Simulation summary

Within DFT (r2SCAN), Sc<sub>5</sub>IrGa<sub>2</sub> (#140) is found to have a Sc 3d partial density of states at the Fermi level per eV per Sc atom of 0.75, an Ir 5d partial density of states at the Fermi level per eV per Ir atom of 0.27, a Ga 4s partial density of states at the Fermi level per eV per Ga atom of 0.007 and a Ga 4p partial density of states at the Fermi level per eV per Ga atom of 0.27.

Within DFT (r2SCAN), Ti4Ni2Pt3 (C2/m) is found to have a Ti 3d partial density of states at the Fermi level per eV per Ti atom of 1.08, a Ni 3d partial density of states at the Fermi level per eV per Ni atom of 0.53 and a Pt 5d partial density of states at the Fermi level per eV per Pt atom of 0.27.

Within DFT (r2SCAN), RuSn<sub>2</sub> (#140) is found to have a Ru 4d partial density of states at the Fermi level per eV per Ru atom of 0.99, a Sn 5s partial density of states at the Fermi level per eV per Sn atom of 0.059 and a Sn 5p partial density of states at the Fermi level per eV per Sn atom of 0.27.

Within DFT (r2SCAN), TiNb<sub>3</sub>Ga<sub>2</sub>N<sub>2</sub> (#156) is found to have a Ti 3d partial density of states at the Fermi level per eV per Ti atom of 0.84, a Nb 4d partial density of states at the Fermi level per eV per Nb atom of 0.52, a Ga 4s partial density of states at the Fermi level per eV per Ga atom of 0.015, a Ga 4p partial density of states at the Fermi level per eV per Ga atom of 0.064 and a N 2p partial density of states at the Fermi level per eV per N atom of 0.062.

VFeAl<sub>12</sub> (#38) was studied in DFT (r2SCAN), where its V 3d partial density of states at the Fermi level per eV per V atom equals 1.03, its Fe 3d partial density of states at the Fermi level per eV per Fe atom equals 0.63 and its Al 3p partial density of states at the Fermi level per eV per Al atom equals 0.16.

MnPdTe<sub>2</sub> (#160) was studied in r2SCAN+rVV10, where its Mn 3d partial density of states at the Fermi level per eV per Mn atom equals 0.23, its Pd 4d partial density of states at the Fermi level per eV per Pd atom equals 0.35, its Te 5s partial density of states at the Fermi level per eV per Te atom equals 0.010 and its Te 5p partial density of states at the Fermi level per eV per Te atom equals 0.47.

Within DFT (r2SCAN), EuCdP<sub>2</sub>O<sub>7</sub> (#2) is found to have a Eu 5d partial density of states at the Fermi level per eV per Eu atom of 0.006, a Eu 4f partial density of states at the Fermi level per eV per Eu atom of 2.04, a Cd 4d partial density of states at the Fermi level per eV per Cd atom of 0.00, a P 3p partial density of states at the Fermi level per eV per P atom of 0.001 and an O 2p partial density of states at the Fermi level per eV per O atom of 0.002.

Hf<sub>3</sub>FeAl<sub>3</sub>Ge<sub>2</sub> (#189) was studied in DFT (r2SCAN), where its Hf 5d partial density of states at the Fermi level per eV per Hf atom equals 0.88, its Fe 3d partial density of states at the Fermi level per eV per Fe atom equals 0.99, its Al 3p partial density of states at the Fermi level per eV per Al atom equals 0.17, its Ge 4s partial density of states at the Fermi level per eV per Ge atom equals 0.011 and its Ge 4p partial density of states at the Fermi level per eV per Ge atom equals 0.090.

Pd<sub>8</sub>GaSn<sub>2</sub> (#71) was studied in DFT (r2SCAN), where its Pd 4d partial density of states at the Fermi level per eV per Pd atom equals 0.25, its Ga 4s partial density of states at the Fermi level per eV per Ga atom equals 0.060, its Ga 4p partial density of states at the Fermi level per eV per Ga atom equals 0.34, its Sn 5s partial density of states at the Fermi level per eV per Sn atom equals 0.063 and its Sn 5p partial density of states at the Fermi level per eV per Sn atom equals 0.46.

LaPd<sub>4</sub>S<sub>2</sub> (#136) was studied in DFT (r2SCAN), where its La 5d partial density of states at the Fermi level per eV per La atom equals 0.22, its La 4f partial density of states at the Fermi level per eV per La atom equals 0.051, its Pd 4d partial density of states at the Fermi level per eV per Pd atom equals 0.52 and its S 3p partial density of states at the Fermi level per eV per S atom equals 0.32.

Within DFT (r2SCAN), Sc<sub>4</sub>Ta<sub>2</sub>Ga<sub>3</sub>C<sub>3</sub> (#15) is found to have a Sc 3d partial density of states at the Fermi level per eV per Sc atom of 0.48, a Ta 5d partial density of states at the Fermi level per eV per Ta atom of 0.56, a Ga 4s partial density of states at the Fermi level per eV per Ga atom of 0.034, a Ga 4p partial density of states at the Fermi level per eV per Ga atom of 0.21 and a C 2p partial density of states at the Fermi level per eV per C atom of 0.093.

Within r2SCAN+U, ZnNi<sub>4</sub>O<sub>6</sub> (#63) is found to have a Zn 3d partial density of states at the Fermi level per eV per Zn atom of 0.047, a Ni 3d partial density of states at the Fermi level per eV per Ni atom of 0.18 and an O 2p partial density of states at the Fermi level per eV per O atom of 0.28.

MgZr<sub>5</sub>Ru<sub>6</sub> (#71) was studied in DFT (r2SCAN), where its Zr 4d partial density of states at the Fermi level per eV per Zr atom equals 0.24 and its Ru 4d partial density of states at the Fermi level per eV per Ru atom equals 0.25.

Y<sub>2</sub>IrCu (#11) was studied in DFT (r2SCAN), where its Y 4d partial density of states at the Fermi level per eV per Y atom equals 0.94, its Ir 5d partial density of states at the Fermi level per eV per Ir atom equals 0.33 and its Cu 3d partial density of states at the Fermi level per eV per Cu atom equals 0.080.

Within DFT (r2SCAN), Ti<sub>2</sub>PdZn<sub>3</sub> (#65) is found to have a Ti 3d partial density of states at the Fermi level per eV per Ti atom of 0.83, a Pd 4d partial density of states at the Fermi level per eV per Pd atom of 0.18 and a Zn 3d partial density of states at the Fermi level per eV per Zn atom of 0.011.

BaAgAuGa2 (Imm2) was studied in DFT (r2SCAN), where its Ba 5d partial density of states at the Fermi level per eV per Ba atom equals 0.42, its Ag 4d partial density of states at the Fermi level per eV per Ag atom equals 0.059, its Au 5d partial density of states at the Fermi level per eV per Au atom equals 0.071, its Ga 4s partial density of states at the Fermi level per eV per Ga atom equals 0.050 and its Ga 4p partial density of states at the Fermi level per eV per Ga atom equals 0.43.

Within DFT (r2SCAN), Ti<sub>2</sub>Pt<sub>8</sub>Ge (#71) is found to have a Ti 3d partial density of states at the Fermi level per eV per Ti atom of 0.25, a Pt 5d partial density of states at the Fermi level per eV per Pt atom of 0.17, a Ge 4s partial density of states at the Fermi level per eV per Ge atom of 0.026 and a Ge 4p partial density of states at the Fermi level per eV per Ge atom of 0.095.

ZrRhCu4 (F-43m) was studied in DFT (r2SCAN), where its Zr 4d partial density of states at the Fermi level per eV per Zr atom equals 1.52, its Rh 4d partial density of states at the Fermi level per eV per Rh atom equals 0.54 and its Cu 3d partial density of states at the Fermi level per eV per Cu atom equals 0.24.

Within DFT (r2SCAN), Nb<sub>4</sub>RhPt<sub>3</sub> (#123) is found to have a Nb 4d partial density of states at the Fermi level per eV per Nb atom of 0.89, a Rh 4d partial density of states at the Fermi level per eV per Rh atom of 0.32 and a Pt 5d partial density of states at the Fermi level per eV per Pt atom of 0.27.

Within DFT (r2SCAN), Mg3Ag4Ga (I4/mmm) is found to have an Ag 4d partial density of states at the Fermi level per eV per Ag atom of 0.026, a Ga 4s partial density of states at the Fermi level per eV per Ga atom of 0.063 and a Ga 4p partial density of states at the Fermi level per eV per Ga atom of 0.36.

Within DFT (r2SCAN), MnFeNiSi (F-43m) is found to have a Mn 3d partial density of states at the Fermi level per eV per Mn atom of 0.29, a Fe 3d partial density of states at the Fermi level per eV per Fe atom of 0.53, a Ni 3d partial density of states at the Fermi level per eV per Ni atom of 0.10 and a Si 3p partial density of states at the Fermi level per eV per Si atom of 0.14.

Within DFT (r2SCAN), V4MnSi3 (I4/mcm) is found to have a V 3d partial density of states at the Fermi level per eV per V atom of 0.85, a Mn 3d partial density of states at the Fermi level per eV per Mn atom of 0.52 and a Si 3p partial density of states at the Fermi level per eV per Si atom of 0.081.

Within DFT (r2SCAN), Zr<sub>5</sub>Pb<sub>3</sub>Te (#193) is found to have a Zr 4d partial density of states at the Fermi level per eV per Zr atom of 0.45, a Pb 6s partial density of states at the Fermi level per eV per Pb atom of 0.002, a Pb 6p partial density of states at the Fermi level per eV per Pb atom of 0.043, a Te 5s partial density of states at the Fermi level per eV per Te atom of 0.002 and a Te 5p partial density of states at the Fermi level per eV per Te atom of 0.080.

ScPt6Al (P4/mmm) was studied in DFT (r2SCAN), where its Sc 3d partial density of states at the Fermi level per eV per Sc atom equals 0.12, its Pt 5d partial density of states at the Fermi level per eV per Pt atom equals 0.76 and its Al 3p partial density of states at the Fermi level per eV per Al atom equals 0.086.

Within DFT (r2SCAN), Sr<sub>2</sub>MgTaO<sub>6</sub> (#225) is found to have a Sr 4d partial density of states at the Fermi level per eV per Sr atom of 0.033, a Ta 5d partial density of states at the Fermi level per eV per Ta atom of 0.007 and an O 2p partial density of states at the Fermi level per eV per O atom of 0.53.

Ge2TeSe (Pm) was studied in r2SCAN+rVV10, where its Ge 4s partial density of states at the Fermi level per eV per Ge atom equals 0.001, its Ge 4p partial density of states at the Fermi level per eV per Ge atom equals 0.003, its Te 5s partial density of states at the Fermi level per eV per Te atom equals 0.00, its Te 5p partial density of states at the Fermi level per eV per Te atom equals 0.002 and its Se 4p partial density of states at the Fermi level per eV per Se atom equals 0.001.

Sc6SiAs2Te3 (C2/m) was studied in DFT (r2SCAN), where its Sc 3d partial density of states at the Fermi level per eV per Sc atom equals 0.68, its Si 3p partial density of states at the Fermi level per eV per Si atom equals 0.071, its As 4s partial density of states at the Fermi level per eV per As atom equals 0.003, its As 4p partial density of states at the Fermi level per eV per As atom equals 0.048, its Te 5s partial density of states at the Fermi level per eV per Te atom equals 0.002 and its Te 5p partial density of states at the Fermi level per eV per Te atom equals 0.070.

SrSc<sub>2</sub>Mg<sub>9</sub> (#166) was studied in DFT (r2SCAN), where its Sr 4d partial density of states at the Fermi level per eV per Sr atom equals 0.87 and its Sc 3d partial density of states at the Fermi level per eV per Sc atom equals 2.14.

Ti<sub>3</sub>Rh<sub>4</sub>Al<sub>8</sub> (#225) was studied in DFT (r2SCAN), where its Ti 3d partial density of states at the Fermi level per eV per Ti atom equals 0.83, its Rh 4d partial density of states at the Fermi level per eV per Rh atom equals 0.26 and its Al 3p partial density of states at the Fermi level per eV per Al atom equals 0.16.

Within DFT (r2SCAN), Y<sub>6</sub>PtCu<sub>2</sub> (#71) is found to have an Y 4d partial density of states at the Fermi level per eV per Y atom of 0.92, a Pt 5d partial density of states at the Fermi level per eV per Pt atom of 0.18 and a Cu 3d partial density of states at the Fermi level per eV per Cu atom of 0.085.

Sr<sub>2</sub>Mg<sub>16</sub>Ag (#160) was studied in DFT (r2SCAN), where its Sr 4d partial density of states at the Fermi level per eV per Sr atom equals 1.17 and its Ag 4d partial density of states at the Fermi level per eV per Ag atom equals 0.027.

Mn<sub>2</sub>ZnC (#160) was studied in DFT (r2SCAN), where its Mn 3d partial density of states at the Fermi level per eV per Mn atom equals 0.42, its Zn 3d partial density of states at the Fermi level per eV per Zn atom equals 0.010 and its C 2p partial density of states at the Fermi level per eV per C atom equals 0.083.